Relaxed structures from a DFT study of Re at the Σ5 (001) twist grain boundary in fcc Rh

They can include metastable forms and reference structures, such as a clean host or a free molecule. Learned potentials proposed many of the starting structures, and made any amorphous part.

A periodic cell (ReRh149), relaxed in r2SCAN with the first 20 atoms held:
150
Lattice="6.0093 6.0093 0 -6.0093 6.0093 0 -1.7949 2.9904 29.013" pbc="T T T"
Rh 1.199 3.612 0.053
Rh 1.199 9.621 0.053
Rh -1.803 6.61 1.849
Rh 4.206 6.611 1.849
Rh 0.623 1.818 2.097
Rh -0.586 4.186 2.097
Rh -4.228 5.393 2.096
Rh 1.781 5.392 2.096
Rh 0.623 7.827 2.097
Rh -3.02 9.035 2.098
Rh 2.989 9.035 2.098
Rh -0.586 10.195 2.097
Rh -1.814 4.178 28.816
Rh -4.18 5.386 28.814
Rh -3.021 7.82 28.818
Rh 2.988 7.82 28.818
Rh -5.389 9.029 28.817
Rh 0.62 9.029 28.817
Rh -1.814 10.187 28.816
Rh -4.18 11.394 28.814
Rh -1.208 2.392 3.914
Rh -2.403 4.822 3.916
Rh 3.607 4.822 3.916
Rh -0.015 6.012 3.916
Rh -3.597 7.207 3.916
Rh 2.412 7.207 3.916
Rh -1.208 8.401 3.914
Rh -0.015 12.022 3.916
Rh 1.201 3.607 3.954
Rh 1.201 9.616 3.954
Rh 0.595 1.796 5.828
Rh -0.613 4.209 5.827
Rh -4.208 5.417 5.832
Rh 1.8 5.417 5.832
Rh -1.807 6.61 5.828
Rh 4.202 6.611 5.828
Rh 0.595 7.806 5.827
Rh -3.002 9.013 5.827
Rh 3.007 9.013 5.827
Rh -0.613 10.22 5.827
Rh -1.202 2.405 7.725
Rh 1.189 3.608 7.732
Rh -2.416 4.804 7.728
Rh -0.007 6.011 7.729
Rh -3.606 7.219 7.729
Rh 2.403 7.219 7.728
Rh -1.203 8.414 7.726
Rh 1.189 9.617 7.732
Rh -2.418 10.814 7.728
Rh -0.007 12.02 7.729
Rh -0.608 4.217 9.631
Rh -4.216 5.412 9.628
Rh 1.792 5.412 9.63
Rh -1.814 6.607 9.624
Rh 4.195 6.605 9.625
Rh -5.412 7.812 9.63
Rh 0.6 7.813 9.63
Rh -3.023 9.02 9.63
Rh 2.989 9.019 9.629
Rh -0.609 10.226 9.629
Rh -1.216 2.407 11.505
Rh 1.192 3.622 11.548
Rh -2.429 4.818 11.538
Rh 0.001 6.011 11.544
Rh -3.621 7.202 11.542
Rh 2.39 7.198 11.542
Rh -1.218 8.416 11.503
Rh 1.193 9.629 11.542
Rh -2.425 10.823 11.543
Rh -0.001 12.021 11.538
Rh -0.646 4.2 13.359
Rh -1.801 6.63 13.358
Rh 4.217 6.631 13.361
Rh -5.436 7.84 13.364
Rh 0.572 7.838 13.357
Rh -2.997 8.994 13.361
Rh 3.006 8.993 13.359
Rh -0.63 10.206 13.361
Rh -4.228 5.407 13.585
Rh 1.794 5.407 13.603
Rh -1.197 2.395 15.409
Rh -1.176 8.386 15.451
Rh -4.766 7.191 15.649
Rh 1.248 7.178 15.645
Rh 0.044 4.803 15.664
Rh -2.394 5.972 15.664
Rh -3.605 9.619 15.662
Rh 2.4 9.626 15.658
Rh 0.041 10.832 15.653
Rh -2.394 11.974 15.655
Re -0.57 6.616 17.421
Rh -1.78 4.207 17.478
Rh -4.186 5.41 17.508
Rh 1.797 5.403 17.513
Rh -2.94 7.797 17.468
Rh 3.038 7.797 17.468
Rh -5.413 8.997 17.474
Rh 0.598 8.968 17.466
Rh -1.775 10.19 17.472
Rh -0.584 12.62 17.472
Rh -1.186 2.395 19.389
Rh -0.002 4.816 19.367
Rh -2.365 6.008 19.373
Rh -4.789 7.212 19.387
Rh 1.198 7.201 19.373
Rh -1.176 8.386 19.373
Rh -3.587 9.597 19.382
Rh 2.42 9.595 19.383
Rh 0.012 10.802 19.383
Rh -2.38 12.008 19.384
Rh -1.792 4.199 21.278
Rh -4.204 5.393 21.296
Rh 1.813 5.401 21.279
Rh -0.583 6.601 21.296
Rh -2.988 7.795 21.278
Rh 3.03 7.802 21.29
Rh -5.389 8.997 21.292
Rh 0.612 9.007 21.279
Rh -1.8 10.217 21.291
Rh -0.582 12.609 21.287
Rh 0.018 4.797 23.183
Rh -2.391 5.994 23.183
Rh -4.796 7.206 23.189
Rh 1.213 7.208 23.183
Rh -7.205 8.404 23.185
Rh -1.198 8.404 23.179
Rh -3.595 9.605 23.183
Rh 2.415 9.604 23.184
Rh 0.017 10.806 23.188
Rh -2.392 12.005 23.188
Rh -1.785 4.2 25.085
Rh -4.199 5.41 25.083
Rh -0.593 6.602 25.082
Rh -2.993 7.797 25.083
Rh 3.015 7.794 25.081
Rh -5.409 9.003 25.083
Rh 0.602 9.002 25.085
Rh -1.783 10.208 25.083
Rh -4.2 11.416 25.084
Rh -0.593 12.611 25.086
Rh 0.003 4.813 26.998
Rh -2.385 6.006 26.997
Rh -4.814 7.2 26.998
Rh 1.196 7.198 26.997
Rh -7.202 8.391 27
Rh -1.191 8.392 26.999
Rh -3.599 9.607 26.961
Rh 2.41 9.607 26.961
Rh 0.004 10.823 26.999
Rh -2.384 12.014 26.998

A periodic cell (ReRh149), relaxed in r2SCAN with the first 20 atoms held:
150
Lattice="6.0093 6.0093 0 -6.0093 6.0093 0 -1.7949 2.9904 29.013" pbc="T T T"
Rh 1.199 3.612 0.053
Rh 1.199 9.621 0.053
Rh -1.803 6.61 1.849
Rh 4.206 6.611 1.849
Rh 0.623 1.818 2.097
Rh -0.586 4.186 2.097
Rh -4.228 5.393 2.096
Rh 1.781 5.392 2.096
Rh 0.623 7.827 2.097
Rh -3.02 9.035 2.098
Rh 2.989 9.035 2.098
Rh -0.586 10.195 2.097
Rh -1.814 4.178 28.816
Rh -4.18 5.386 28.814
Rh -3.021 7.82 28.818
Rh 2.988 7.82 28.818
Rh -5.389 9.029 28.817
Rh 0.62 9.029 28.817
Rh -1.814 10.187 28.816
Rh -4.18 11.394 28.814
Rh -1.206 2.394 3.914
Rh -2.4 4.824 3.916
Rh 3.61 4.824 3.916
Rh -0.012 6.014 3.917
Rh -3.594 7.209 3.916
Rh 2.415 7.209 3.916
Rh -1.205 8.403 3.914
Rh -0.012 12.024 3.916
Rh 1.204 3.608 3.954
Rh 1.203 9.618 3.954
Rh 0.601 1.8 5.828
Rh -0.608 4.213 5.828
Rh -4.204 5.421 5.832
Rh 1.806 5.421 5.832
Rh -1.802 6.614 5.828
Rh 4.208 6.615 5.828
Rh 0.6 7.809 5.828
Rh -2.997 9.017 5.827
Rh 3.012 9.016 5.827
Rh -0.608 10.223 5.827
Rh -1.195 2.411 7.726
Rh 1.197 3.614 7.732
Rh -2.41 4.809 7.728
Rh 0 6.016 7.729
Rh -3.598 7.224 7.729
Rh 2.41 7.224 7.729
Rh -1.195 8.42 7.725
Rh 1.196 9.622 7.732
Rh -2.41 10.819 7.727
Rh 0 12.026 7.729
Rh -0.598 4.226 9.63
Rh -4.206 5.419 9.628
Rh 1.803 5.42 9.63
Rh -1.805 6.614 9.625
Rh 4.205 6.612 9.625
Rh -5.4 7.82 9.628
Rh 0.609 7.819 9.631
Rh -3.012 9.026 9.631
Rh 2.999 9.026 9.629
Rh -0.599 10.233 9.629
Rh -1.202 2.419 11.503
Rh 1.205 3.63 11.546
Rh -2.411 4.825 11.542
Rh 0.015 6.021 11.547
Rh -3.606 7.211 11.538
Rh 2.402 7.209 11.544
Rh -1.201 8.426 11.505
Rh 1.209 9.644 11.541
Rh -2.414 10.832 11.542
Rh 0.011 12.03 11.539
Rh -0.623 4.201 13.364
Rh -1.78 6.64 13.365
Rh 4.228 6.64 13.357
Rh -5.422 7.843 13.361
Rh 0.592 7.86 13.36
Rh -2.986 9.002 13.358
Rh 3.023 9.011 13.356
Rh -0.623 10.217 13.362
Rh -4.208 5.432 13.585
Rh 1.801 5.417 13.603
Rh -1.198 8.405 15.41
Rh -1.214 2.378 15.451
Rh -4.778 7.166 15.649
Rh -2.421 11.968 15.648
Rh 0.019 4.803 15.664
Rh -2.409 5.963 15.651
Rh 1.213 7.164 15.659
Rh -3.636 9.603 15.656
Rh 2.381 9.603 15.664
Rh 0.026 10.816 15.66
Re 3.024 7.779 17.421
Rh -1.804 4.136 17.467
Rh -4.191 5.383 17.508
Rh 1.811 5.411 17.514
Rh -0.603 6.612 17.472
Rh -2.99 7.792 17.472
Rh -5.418 8.98 17.473
Rh 0.617 8.984 17.478
Rh -1.805 10.179 17.468
Rh -0.63 12.62 17.465
Rh -1.214 2.376 19.372
Rh -0.005 4.786 19.383
Rh -2.388 5.988 19.386
Rh -4.809 7.193 19.384
Rh 1.225 7.207 19.369
Rh -1.195 8.395 19.388
Rh -3.603 9.586 19.385
Rh 2.418 9.572 19.373
Rh -0.006 10.798 19.382
Rh -2.399 12.019 19.37
Rh -1.806 4.187 21.279
Rh -4.209 5.403 21.295
Rh 1.809 5.395 21.28
Rh -0.603 6.587 21.297
Rh -3.001 7.789 21.282
Rh 3.01 7.79 21.291
Rh -5.395 9.008 21.291
Rh 0.606 8.999 21.277
Rh -1.798 10.188 21.29
Rh -0.593 12.605 21.282
Rh 0.01 4.793 23.186
Rh -2.401 5.988 23.189
Rh -4.805 7.203 23.188
Rh 1.204 7.202 23.182
Rh -7.213 8.399 23.179
Rh -1.204 8.396 23.184
Rh -3.601 9.6 23.185
Rh 2.406 9.599 23.18
Rh 0.009 10.802 23.186
Rh -2.398 11.999 23.183
Rh -1.789 4.195 25.085
Rh -4.202 5.403 25.082
Rh -0.597 6.6 25.081
Rh -2.999 7.793 25.087
Rh 3.011 7.793 25.083
Rh -5.413 8.997 25.084
Rh 0.597 9 25.085
Rh -1.792 10.206 25.082
Rh -4.205 11.414 25.084
Rh -0.598 12.607 25.082
Rh 0.001 4.812 27
Rh -2.386 6.004 26.998
Rh -4.816 7.197 26.998
Rh 1.192 7.198 26.998
Rh -7.203 8.389 26.999
Rh -1.195 8.391 27
Rh -3.602 9.605 26.961
Rh 2.409 9.605 26.959
Rh 0.001 10.821 27
Rh -2.388 12.013 26.996

A periodic cell (ReRh149), relaxed in r2SCAN with the first 20 atoms held:
150
Lattice="6.0093 6.0093 0 -6.0093 6.0093 0 -1.7949 2.9904 29.013" pbc="T T T"
Rh 1.199 3.612 0.053
Rh 1.199 9.621 0.053
Rh -1.803 6.61 1.849
Rh 4.206 6.611 1.849
Rh 0.623 1.818 2.097
Rh -0.586 4.186 2.097
Rh -4.228 5.393 2.096
Rh 1.781 5.392 2.096
Rh 0.623 7.827 2.097
Rh -3.02 9.035 2.098
Rh 2.989 9.035 2.098
Rh -0.586 10.195 2.097
Rh -1.814 4.178 28.816
Rh -4.18 5.386 28.814
Rh -3.021 7.82 28.818
Rh 2.988 7.82 28.818
Rh -5.389 9.029 28.817
Rh 0.62 9.029 28.817
Rh -1.814 10.187 28.816
Rh -4.18 11.394 28.814
Rh -1.208 2.39 3.914
Rh -2.402 4.819 3.918
Rh 3.606 4.822 3.915
Rh -0.015 6.012 3.916
Rh -3.597 7.207 3.916
Rh 2.41 7.205 3.918
Rh -1.209 8.403 3.916
Rh -0.013 12.022 3.918
Rh 1.201 3.606 3.954
Rh 1.201 9.616 3.951
Rh 0.593 1.795 5.832
Rh -0.612 4.209 5.831
Rh -4.21 5.416 5.83
Rh 1.801 5.416 5.836
Rh -1.808 6.608 5.829
Rh 4.202 6.61 5.829
Rh 0.595 7.804 5.826
Rh -3.003 9.011 5.831
Rh 3.008 9.013 5.826
Rh -0.614 10.216 5.825
Rh -1.2 2.406 7.732
Rh 1.19 3.607 7.724
Rh -2.428 4.809 7.721
Rh -0.006 6.008 7.733
Rh -3.609 7.219 7.734
Rh 2.408 7.228 7.721
Rh -1.192 8.406 7.715
Rh 1.189 9.614 7.732
Rh -2.42 10.81 7.733
Rh -0.014 12.006 7.72
Rh -0.592 4.208 9.644
Rh -4.215 5.412 9.628
Rh 1.784 5.393 9.645
Rh -1.813 6.602 9.627
Rh 4.194 6.604 9.626
Rh -5.402 7.831 9.648
Rh 0.594 7.808 9.632
Rh -3.037 9.024 9.643
Rh 2.987 9.014 9.63
Rh -0.614 10.228 9.629
Rh -1.19 2.41 11.499
Rh -2.427 4.805 11.544
Rh 0.01 5.978 11.547
Rh -3.625 7.222 11.535
Rh 2.381 7.197 11.541
Rh -1.218 8.424 11.505
Rh 1.192 9.626 11.542
Rh -2.46 10.814 11.544
Rh 0.01 12.014 11.54
Re 1.179 3.621 11.592
Rh -3.006 8.989 13.348
Rh -0.64 4.186 13.368
Rh -1.796 6.633 13.357
Rh 4.209 6.627 13.352
Rh -5.446 7.82 13.352
Rh 0.567 7.839 13.363
Rh 3.004 8.982 13.356
Rh -0.636 10.208 13.363
Rh -4.205 5.408 13.602
Rh 1.786 5.392 13.562
Rh -1.186 2.393 15.408
Rh -1.171 8.404 15.427
Rh 1.239 7.189 15.65
Rh 0.037 4.822 15.66
Rh -2.395 5.978 15.653
Rh -4.753 7.193 15.651
Rh -3.603 9.625 15.657
Rh 2.397 9.625 15.654
Rh 0.036 10.833 15.652
Rh -2.402 11.987 15.651
Rh -1.783 4.184 17.47
Rh -4.186 5.402 17.508
Rh 1.826 5.402 17.51
Rh -0.583 6.614 17.473
Rh -2.969 7.812 17.475
Rh 3.036 7.807 17.469
Rh -5.401 9.003 17.469
Rh 0.61 9.004 17.476
Rh -1.78 10.196 17.471
Rh -0.583 12.627 17.465
Rh -1.183 2.396 19.386
Rh 0.007 4.799 19.384
Rh -2.38 6.004 19.385
Rh -4.794 7.211 19.385
Rh 1.217 7.21 19.388
Rh -1.184 8.405 19.389
Rh -3.587 9.601 19.386
Rh 2.423 9.599 19.384
Rh 0.009 10.807 19.384
Rh -2.377 12.015 19.385
Rh -1.794 4.2 21.284
Rh -4.192 5.402 21.286
Rh 1.817 5.402 21.286
Rh -0.581 6.603 21.288
Rh -2.991 7.799 21.283
Rh 3.02 7.8 21.283
Rh -5.395 9.012 21.283
Rh 0.614 9.012 21.283
Rh -1.794 10.209 21.283
Rh -0.581 12.612 21.288
Rh 0.018 4.8 23.187
Rh -2.391 5.997 23.187
Rh -4.796 7.21 23.186
Rh 1.213 7.211 23.186
Rh -7.205 8.406 23.183
Rh -1.196 8.405 23.182
Rh -3.594 9.607 23.183
Rh 2.416 9.607 23.184
Rh 0.017 10.809 23.186
Rh -2.391 12.006 23.186
Rh -1.784 4.201 25.085
Rh -4.199 5.409 25.085
Rh -0.593 6.603 25.083
Rh -2.993 7.798 25.083
Rh 3.016 7.798 25.083
Rh -5.407 9.004 25.085
Rh 0.602 9.004 25.085
Rh -1.785 10.21 25.085
Rh -4.199 11.418 25.084
Rh -0.593 12.613 25.082
Rh 0.004 4.814 26.999
Rh -2.384 6.006 26.998
Rh -4.814 7.2 26.998
Rh 1.196 7.2 26.998
Rh -7.201 8.392 26.999
Rh -1.191 8.393 27
Rh -3.599 9.607 26.96
Rh 2.411 9.608 26.96
Rh 0.004 10.823 26.999
Rh -2.384 12.016 26.997

A periodic cell (ReRh149), relaxed in r2SCAN with the first 20 atoms held:
150
Lattice="6.0093 6.0093 0 -6.0093 6.0093 0 -1.7949 2.9904 29.013" pbc="T T T"
Rh 1.199 3.612 0.053
Rh 1.199 9.621 0.053
Rh -1.803 6.61 1.849
Rh 4.206 6.611 1.849
Rh 0.623 1.818 2.097
Rh -0.586 4.186 2.097
Rh -4.228 5.393 2.096
Rh 1.781 5.392 2.096
Rh 0.623 7.827 2.097
Rh -3.02 9.035 2.098
Rh 2.989 9.035 2.098
Rh -0.586 10.195 2.097
Rh -1.814 4.178 28.816
Rh -4.18 5.386 28.814
Rh -3.021 7.82 28.818
Rh 2.988 7.82 28.818
Rh -5.389 9.029 28.817
Rh 0.62 9.029 28.817
Rh -1.814 10.187 28.816
Rh -4.18 11.394 28.814
Rh -1.206 2.389 3.914
Rh -2.401 4.819 3.916
Rh 3.609 4.82 3.917
Rh -0.013 6.01 3.916
Rh -3.595 7.204 3.916
Rh 2.414 7.205 3.916
Rh -1.206 8.398 3.913
Rh -0.013 12.02 3.916
Rh 1.203 3.604 3.954
Rh 1.202 9.614 3.954
Rh 0.599 1.791 5.828
Rh -0.609 4.204 5.827
Rh -4.205 5.412 5.833
Rh 1.804 5.412 5.832
Rh -1.803 6.605 5.828
Rh 4.206 6.606 5.829
Rh 0.599 7.8 5.827
Rh -2.997 9.008 5.827
Rh 3.011 9.008 5.827
Rh -0.609 10.214 5.828
Rh -1.197 2.397 7.725
Rh 1.195 3.6 7.732
Rh -2.411 4.796 7.728
Rh -0.001 6.003 7.728
Rh -3.6 7.212 7.729
Rh 2.408 7.211 7.729
Rh -1.197 8.407 7.725
Rh 1.194 9.61 7.732
Rh -2.411 10.806 7.728
Rh -0.001 12.013 7.729
Rh -0.601 4.207 9.63
Rh -4.209 5.402 9.628
Rh 1.801 5.401 9.63
Rh -1.807 6.596 9.624
Rh 4.202 6.593 9.624
Rh -5.404 7.803 9.629
Rh 0.607 7.803 9.63
Rh -3.014 9.01 9.631
Rh 2.996 9.009 9.629
Rh -0.601 10.214 9.631
Rh -1.206 2.39 11.503
Rh 1.203 3.609 11.546
Rh -2.414 4.801 11.538
Rh 0.012 5.999 11.543
Rh -3.613 7.184 11.538
Rh 2.4 7.188 11.543
Rh -1.206 8.402 11.505
Rh 1.202 9.616 11.54
Rh -2.417 10.811 11.546
Rh 0.009 12.006 11.542
Rh -0.625 4.181 13.357
Rh -1.784 6.613 13.361
Rh 4.226 6.619 13.363
Rh -5.427 7.819 13.358
Rh 0.582 7.829 13.361
Rh -2.996 8.971 13.357
Rh 3.019 8.987 13.359
Rh -0.626 10.191 13.365
Rh -4.204 5.385 13.585
Rh 1.805 5.4 13.605
Rh -1.18 2.414 15.45
Rh -1.196 8.403 15.409
Rh 0.029 4.839 15.65
Rh -2.418 5.991 15.658
Rh -4.777 7.205 15.661
Rh 1.241 7.205 15.653
Rh -3.607 9.644 15.662
Rh 2.383 9.641 15.652
Rh 0.016 10.843 15.654
Rh -2.411 12.004 15.662
Re -5.417 9.029 17.422
Rh -1.764 4.188 17.465
Rh -4.212 5.415 17.508
Rh 1.805 5.387 17.514
Rh -0.59 6.629 17.468
Rh -3.011 7.823 17.477
Rh 3.025 7.827 17.472
Rh 0.597 9.015 17.474
Rh -1.792 10.195 17.473
Rh -0.591 12.671 17.467
Rh -1.178 2.414 19.372
Rh 0.004 4.792 19.37
Rh -2.388 6.012 19.382
Rh -4.811 7.234 19.375
Rh 1.209 7.221 19.387
Rh -1.197 8.413 19.388
Rh -3.62 9.6 19.367
Rh 2.415 9.614 19.383
Rh -0.006 10.822 19.386
Rh -2.39 12.023 19.383
Rh -1.8 4.205 21.278
Rh -4.194 5.398 21.296
Rh 1.807 5.406 21.28
Rh -0.596 6.621 21.295
Rh -3.001 7.809 21.278
Rh 3 7.801 21.291
Rh -5.404 9.018 21.291
Rh 0.606 9.02 21.282
Rh -1.79 10.223 21.293
Rh -0.587 12.623 21.283
Rh 0.011 4.806 23.183
Rh -2.397 6.002 23.186
Rh -4.801 7.216 23.183
Rh 1.206 7.215 23.188
Rh -7.213 8.41 23.178
Rh -1.203 8.412 23.184
Rh -3.599 9.614 23.179
Rh 2.41 9.612 23.185
Rh 0.012 10.815 23.189
Rh -2.398 12.012 23.186
Rh -1.789 4.205 25.085
Rh -4.206 5.414 25.082
Rh -0.595 6.606 25.08
Rh -2.998 7.801 25.083
Rh 3.013 7.803 25.081
Rh -5.411 9.008 25.084
Rh 0.598 9.008 25.088
Rh -1.79 10.212 25.083
Rh -4.203 11.422 25.085
Rh -0.598 12.617 25.083
Rh 0.002 4.816 26.998
Rh -2.386 6.008 26.998
Rh -4.816 7.201 26.997
Rh 1.194 7.202 26.999
Rh -7.204 8.396 26.998
Rh -1.193 8.393 27
Rh -3.6 9.608 26.96
Rh 2.408 9.61 26.96
Rh 0.001 10.825 26.999
Rh -2.386 12.018 26.999

A periodic cell (ReRh149), relaxed in r2SCAN with the first 20 atoms held:
150
Lattice="6.0093 6.0093 0 -6.0093 6.0093 0 -1.7949 2.9904 29.013" pbc="T T T"
Rh 1.199 3.612 0.053
Rh 1.199 9.621 0.053
Rh -1.803 6.61 1.849
Rh 4.206 6.611 1.849
Rh 0.623 1.818 2.097
Rh -0.586 4.186 2.097
Rh -4.228 5.393 2.096
Rh 1.781 5.392 2.096
Rh 0.623 7.827 2.097
Rh -3.02 9.035 2.098
Rh 2.989 9.035 2.098
Rh -0.586 10.195 2.097
Rh -1.814 4.178 28.816
Rh -4.18 5.386 28.814
Rh -3.021 7.82 28.818
Rh 2.988 7.82 28.818
Rh -5.389 9.029 28.817
Rh 0.62 9.029 28.817
Rh -1.814 10.187 28.816
Rh -4.18 11.394 28.814
Rh -1.203 2.395 3.916
Rh -2.401 4.824 3.916
Rh 3.608 4.826 3.917
Rh -0.013 6.014 3.916
Rh -3.595 7.207 3.917
Rh 2.414 7.209 3.916
Rh -1.206 8.403 3.914
Rh -0.014 12.023 3.912
Rh 1.203 3.61 3.954
Rh 1.2 9.617 3.956
Rh 0.597 1.8 5.824
Rh -0.61 4.214 5.831
Rh -4.204 5.421 5.83
Rh 1.806 5.42 5.836
Rh -1.804 6.615 5.832
Rh 4.205 6.614 5.828
Rh 0.599 7.809 5.832
Rh -2.997 9.017 5.828
Rh 3.011 9.017 5.827
Rh -0.608 10.222 5.827
Rh -1.203 2.399 7.716
Rh 1.194 3.615 7.736
Rh -2.409 4.812 7.733
Rh 0 6.015 7.721
Rh -3.613 7.231 7.72
Rh 2.407 7.222 7.734
Rh -1.195 8.417 7.732
Rh 1.202 9.634 7.725
Rh -2.4 10.813 7.72
Rh -0.001 12.026 7.729
Rh -0.593 4.239 9.642
Rh -4.206 5.418 9.628
Rh 1.784 5.427 9.644
Rh -1.785 6.604 9.643
Rh 4.2 6.618 9.627
Rh -5.398 7.824 9.629
Rh 0.601 7.802 9.644
Rh -3.013 9.026 9.632
Rh 2.995 9.025 9.633
Rh -0.604 10.234 9.63
Rh -1.192 2.418 11.505
Rh 1.197 3.663 11.547
Rh -2.39 4.828 11.535
Rh -3.613 7.199 11.54
Rh 2.369 7.201 11.547
Rh -1.199 8.399 11.499
Rh 1.196 9.642 11.546
Rh -2.416 10.841 11.54
Rh 0.009 12.031 11.54
Re 0.014 6.034 11.59
Rh -0.627 4.21 13.351
Rh -1.799 6.647 13.352
Rh 4.23 6.645 13.363
Rh -5.418 7.848 13.363
Rh 0.577 7.854 13.367
Rh -2.989 9.009 13.351
Rh 3.027 9.005 13.354
Rh -0.634 10.22 13.358
Rh -4.205 5.405 13.602
Rh 1.785 5.427 13.561
Rh -1.199 2.372 15.426
Rh -1.199 8.394 15.409
Rh -4.777 7.172 15.647
Rh 0.024 4.801 15.659
Rh -2.406 5.953 15.655
Rh 1.232 7.172 15.655
Rh -3.624 9.611 15.65
Rh 2.385 9.605 15.653
Rh 0.024 10.819 15.656
Rh -2.409 11.978 15.654
Rh -1.791 4.167 17.474
Rh -4.199 5.385 17.508
Rh 1.811 5.383 17.509
Rh -0.596 6.602 17.468
Rh -2.984 7.793 17.467
Rh 3.023 7.793 17.474
Rh -5.412 8.987 17.471
Rh 0.594 8.989 17.472
Rh -1.795 10.18 17.469
Rh -0.596 12.609 17.474
Rh -1.194 2.384 19.389
Rh -0.001 4.787 19.385
Rh -2.389 5.994 19.383
Rh -4.804 7.197 19.386
Rh 1.207 7.199 19.386
Rh -1.194 8.393 19.386
Rh -3.596 9.586 19.385
Rh 2.413 9.588 19.386
Rh -0.003 10.796 19.384
Rh -2.39 12.002 19.386
Rh -1.802 4.191 21.284
Rh -4.2 5.392 21.286
Rh 1.809 5.392 21.286
Rh -0.589 6.594 21.288
Rh -2.998 7.789 21.283
Rh 3.011 7.789 21.284
Rh -5.403 9.002 21.283
Rh 0.606 9.002 21.284
Rh -1.801 10.199 21.284
Rh -0.589 12.603 21.288
Rh 0.011 4.793 23.186
Rh -2.398 5.989 23.187
Rh -4.802 7.203 23.186
Rh 1.207 7.202 23.187
Rh -7.212 8.398 23.182
Rh -1.202 8.398 23.183
Rh -3.6 9.6 23.184
Rh 2.409 9.6 23.184
Rh 0.012 10.802 23.187
Rh -2.397 11.999 23.186
Rh -1.789 4.195 25.085
Rh -4.203 5.404 25.085
Rh -0.597 6.598 25.082
Rh -2.997 7.793 25.083
Rh 3.012 7.793 25.083
Rh -5.411 8.999 25.085
Rh 0.598 8.999 25.085
Rh -1.789 10.205 25.085
Rh -4.204 11.413 25.084
Rh -0.597 12.608 25.082
Rh 0.001 4.811 26.999
Rh -2.387 6.004 26.997
Rh -4.816 7.198 26.998
Rh 1.193 7.198 26.998
Rh -7.203 8.39 26.999
Rh -1.194 8.39 26.999
Rh -3.601 9.605 26.96
Rh 2.409 9.605 26.96
Rh 0.002 10.821 26.999
Rh -2.387 12.013 26.998
